Calculated properties

Within r2SCAN, a randomly mixed alloy of Lu$_x$Bi$_{1-x}$VO$_4$ (x = 0.25) (I4$_1$/amd) is found to have a volume of 14 Å³/atom.